The (11-20) surface of LiBiO3 in R-3c (8.2 Å film) was studied in DFT (PBE), where its mean distance to the nearest neighbour equals 1.975 Å, its distance between the film's outermost nuclei equals 7.518 Å and its shortest distance between two atoms equals 1.856 Å.

Within DFT (PBEsol), a (0 0 1)-oriented K2NiF4-type barium orthoplumbate surface (6.6 Å thick layer) is found to have an electron affinity of 2.15 eV.

a (1 1 0)-oriented SnSSe surface in Imma, #74 (10.6 Å thick layer) was studied in PBE+D3(BJ) (remark: doubtful: it includes the strain energy of another functional's geometry), where its surface energy equals 0.49 J/m2.

GeSi7 in R3 was studied in optB88-vdW, where its density of states within about 0.4 eV of the Fermi level equals 0.114 states/eV per atom.

A sheet of MnNiCl₄ was studied in HSE06 hybrid DFT, where its calculated gap between filled and empty levels equals 3.490 eV and its largest spin moment on one atom equals 4.549 μB.

a (101̄0)-oriented RhCo₂ surface in P3̄m1, #164 (8.9 Å thick layer) was studied in DFT (PBEsol), where its surface energy equals 2.42 J/m2.

BiSbSeTe2 in P2/m was studied in r2SCAN+D3(BJ), where its lattice constant a equals 7.369 Å, its lattice constant b equals 4.246 Å, its lattice constant c equals 10.50 Å and its β of the conventional cell equals 103.5 °.

Within PET-OMat-S (machine-learned potential), a Mg dopant on an Au site (MgAu) in K₃Au₃Sb₂ in R3̄m, #166 (substitution level 1/12) is found to have a substitution energy of -0.02 eV.

Within r2SCAN meta-GGA, a neutral Hf vacancy (VHf) in BaSrHf₂O₆ in Cmmm, #65 (30-atom simulation cell, with respect to the elemental phases) is found to have a formation energy of 17.74 eV.

Within PW91, a (112̄0)-oriented Pb₅SSe₂Te₂ surface in R3m, #160 (6.6 Å thick layer) (remark: doubtful: it includes the strain energy of another functional's geometry) is found to have a surface energy of 0.47 J/m2.

Within DFT (PBEsol), Ni substituting for Zn (site 1 of 2) in MgZn4O5 in C2/m (1 in 12) is found to have a lattice constant a of 9.949 Å, a lattice constant b of 3.007 Å, a lattice constant c of 7.353 Å, a mean distance from the doped site to its 6 nearest neighbours of 2.108 Å and a change in volume per atom of -0.569 %.

Within PET-OMAD-S (machine-learned potential), AgCu₂AuSn₂ in I4mm, #107 is found to have a volume of 17.7 Å³/atom.

Within PBE+D3(BJ), a sheet of GaSe in P-6m2 (2 layers) is found to have a cleavage energy of 0.31 J/m2.

Within SevenNet-l3i5 (machine-learned potential), neutral Al on the As site (AlAs) (next to 1 Al and 3 Ga) in Ga₂AlAs₃ in P2₁, #4 (24-atom simulation cell, with respect to the elemental phases) is found to have a formation energy of 2.09 eV.

Within MACE-MPA-0 (machine-learned potential), a neutral Al vacancy (VAl) (site 1 of 2) in BaPbAl₄Te₈ in P422, #89 (28-atom simulation cell, with respect to the elemental phases) is found to have a formation energy of 2.81 eV.

a (1 1 0)-oriented Ni₃In₂Bi₂ surface in C2/m, #12 (4.0 Å thick layer) was studied in r2SCAN meta-GGA, where its work function equals 4.14 eV.